With HSE06 hybrid DFT, we obtain for K2Li2ZrSe4 in C2/m a lowest zone-centre optic mode frequency (negative when imaginary) of 68.06 cm⁻¹. Calculations on Ga4N3Sb in P3m1 with GGA-PBEsol yield a lowest zone-centre optic mode frequency (negative when imaginary) of 35.56 cm⁻¹. Calculations on VFe2Al in Fm-3m with GGA-PBEsol yield a lowest zone-centre optic mode frequency (negative when imaginary) of 236.8 cm⁻¹. Calculations on La2PdGe in Amm2 with PET-MAD-S 1.6 (machine-learned potential) yield a lowest zone-centre optic mode frequency (negative when imaginary) of 74.16 cm⁻¹. Calculations on ScAlO3 in P21/m with DFT-LDA yield a lowest zone-centre optic mode frequency (negative when imaginary) of 124.2 cm⁻¹. Calculations on Na2ThAs2 in P-3m1 (on the lattice of Na2ThP2) with GGA-PBEsol yield a lowest zone-centre optic mode frequency (negative when imaginary) of 120.0 cm⁻¹, an ε_∞ (isotropic average) of 10.97 and a long-wavelength index of refraction (isotropic average) of 3.313. Calculations on ordered Ge0.625Si0.375 in R3m with r2SCAN meta-GGA yield a lowest zone-centre optic mode frequency (negative when imaginary) of 62.69 cm⁻¹. With r2SCAN meta-GGA, we obtain for Pt2Te in P63/mmc (+4.5% uniaxial strain along [1-100]) a lowest zone-centre optic mode frequency (negative when imaginary) of 45.39 cm⁻¹. Calculations on Al2Se5 (aluminum selenide) in C2/m with DFT-LDA yield a lowest zone-centre optic mode frequency (negative when imaginary) of 53.69 cm⁻¹. With HSE06 hybrid DFT, we obtain for ordered Ga0.25Al0.75P0.75Sb0.25 in Cm (pressurized to 4 GPa) a lowest zone-centre optic mode frequency (negative when imaginary) of 58.95 cm⁻¹. With GGA-PBEsol, we obtain for NbPt3 in P63/mmc a lowest zone-centre optic mode frequency (negative when imaginary) of 84.85 cm⁻¹, an ab-plane electron-phonon resistivity at 300 K of 39.87 uOhm cm, a ρ_ph(300 K) along c of 52.19 uOhm cm, an e-ph coupling constant of 0.409 and an average distance an electron travels between collisions at 300 K of 6.684 nm. Calculations on monoclinic In2Ge2O7 (strained +3.6% in shear between [100] and [010]) with GGA-PBEsol yield a lowest zone-centre optic mode frequency (negative when imaginary) of -66.71 cm⁻¹.